DFT results

With DFT-r2SCAN, we obtain for MgIn12Bi3 intermetallic in P4/mmm, No. 123 a spectral width of the indefinite-permittivity range of 0.00 eV and a mean imaginary dielectric constant ε₂ due to interband transitions at wavelengths of 800 to 2500 nm of 100.
Calculations on Pd9Si2Sb in P4/mmm with DFT-r2SCAN yield a spectral width of the indefinite-permittivity range of 0.00 eV and a mean imaginary dielectric constant ε₂ due to interband transitions at wavelengths of 800 to 2500 nm of 34.
With DFT-r2SCAN, we obtain for Y8Se3S4 in C2/m a spectral width of the indefinite-permittivity range of 0.00 eV and a mean imaginary dielectric constant ε₂ due to interband transitions at wavelengths of 800 to 2500 nm of 35.
Calculations on Sr3Pd3Ga8 in Immm with DFT-r2SCAN yield a spectral width of the indefinite-permittivity range of 0.00 eV and a mean imaginary dielectric constant ε₂ due to interband transitions at wavelengths of 800 to 2500 nm of 31.
Calculations on SrNiGa3 intermetallic in Cmcm, No. 63 with DFT-r2SCAN yield a spectral width of the indefinite-permittivity range of 0.00 eV and a mean imaginary dielectric constant ε₂ due to interband transitions at wavelengths of 800 to 2500 nm of 43.
Calculations on Sc2Mg5Al in Amm2 with DFT-r2SCAN yield a spectral width of the indefinite-permittivity range of 0.00 eV and a mean imaginary dielectric constant ε₂ due to interband transitions at wavelengths of 800 to 2500 nm of 41.
With DFT-r2SCAN, we obtain for BaAu2GaSn intermetallic in P4/nmm, No. 129 a spectral width of the indefinite-permittivity range of 0.00 eV and a mean imaginary dielectric constant ε₂ due to interband transitions at wavelengths of 800 to 2500 nm of 36.
Calculations on Y2CuSn3 in Fmmm with DFT-r2SCAN yield a spectral width of the indefinite-permittivity range of 0.00 eV and a mean imaginary dielectric constant ε₂ due to interband transitions at wavelengths of 800 to 2500 nm of 24.
With DFT-r2SCAN, we obtain for ZrPdZn intermetallic in P6_3/mmc, No. 194 a spectral width of the indefinite-permittivity range of 0.00 eV and a mean imaginary dielectric constant ε₂ due to interband transitions at wavelengths of 800 to 2500 nm of 33.
With DFT-r2SCAN, we obtain for Ti4MoCu intermetallic in P4/mmm, No. 123 a spectral width of the indefinite-permittivity range of 0.00 eV and a mean imaginary dielectric constant ε₂ due to interband transitions at wavelengths of 800 to 2500 nm of 40.
With DFT-r2SCAN, we obtain for Nb2VRu intermetallic in P4/mmm, No. 123 a spectral width of the indefinite-permittivity range of 0.00 eV and a mean imaginary dielectric constant ε₂ due to interband transitions at wavelengths of 800 to 2500 nm of 55.
Calculations on Ca3Pd3Al intermetallic in Cmcm, No. 63 with DFT-r2SCAN yield a spectral width of the indefinite-permittivity range of 0.00 eV and a mean imaginary dielectric constant ε₂ due to interband transitions at wavelengths of 800 to 2500 nm of 39.
Calculations on AgGa7Al3 intermetallic in P3m1, No. 156 with DFT-r2SCAN yield a spectral width of the indefinite-permittivity range of 0.00 eV and a mean imaginary dielectric constant ε₂ due to interband transitions at wavelengths of 800 to 2500 nm of 116.
Calculations on Sc in P6_3/mmc, No. 194 with DFT-r2SCAN yield a spectral width of the indefinite-permittivity range of 0.00 eV and a mean imaginary dielectric constant ε₂ due to interband transitions at wavelengths of 800 to 2500 nm of 31.
With DFT-r2SCAN, we obtain for Ca2Pt4Ga3As in P-4m2 a spectral width of the indefinite-permittivity range of 0.00 eV and a mean imaginary dielectric constant ε₂ due to interband transitions at wavelengths of 800 to 2500 nm of 51.
With DFT-r2SCAN, we obtain for CaMg14Al intermetallic in Amm2, No. 38 a spectral width of the indefinite-permittivity range of 0.00 eV and a mean imaginary dielectric constant ε₂ due to interband transitions at wavelengths of 800 to 2500 nm of 77.
Calculations on Pd2ZrTe4 in Cmcm with DFT-r2SCAN yield a spectral width of the indefinite-permittivity range of 0.00 eV and a mean imaginary dielectric constant ε₂ due to interband transitions at wavelengths of 800 to 2500 nm of 46.
With DFT-r2SCAN, we obtain for Hf2NbPt intermetallic in P4/mmm, No. 123 a spectral width of the indefinite-permittivity range of 0.00 eV and a mean imaginary dielectric constant ε₂ due to interband transitions at wavelengths of 800 to 2500 nm of 43.
With DFT-r2SCAN, we obtain for BaAu4In2Ga in R-3m a spectral width of the indefinite-permittivity range of 0.00 eV and a mean imaginary dielectric constant ε₂ due to interband transitions at wavelengths of 800 to 2500 nm of 45.
Calculations on PdPtBi intermetallic in C2/m, No. 12 with DFT-r2SCAN yield a spectral width of the indefinite-permittivity range of 0.00 eV and a mean imaginary dielectric constant ε₂ due to interband transitions at wavelengths of 800 to 2500 nm of 41.
Calculations on CoNiZn2 in I4/mmm with DFT-r2SCAN yield a spectral width of the indefinite-permittivity range of 0.00 eV and a mean imaginary dielectric constant ε₂ due to interband transitions at wavelengths of 800 to 2500 nm of 44.
Calculations on CaPtGa intermetallic in P6_3/mmc, No. 194 with DFT-r2SCAN yield a spectral width of the indefinite-permittivity range of 0.60 eV and a mean imaginary dielectric constant ε₂ due to interband transitions at wavelengths of 800 to 2500 nm of 9.2.
With DFT-r2SCAN, we obtain for MgHf intermetallic in P-3m1, No. 164 a spectral width of the indefinite-permittivity range of 0.00 eV and a mean imaginary dielectric constant ε₂ due to interband transitions at wavelengths of 800 to 2500 nm of 44.
With DFT-r2SCAN, we obtain for ScZr2Ga intermetallic in P4/mmm, No. 123 a spectral width of the indefinite-permittivity range of 0.00 eV and a mean imaginary dielectric constant ε₂ due to interband transitions at wavelengths of 800 to 2500 nm of 45.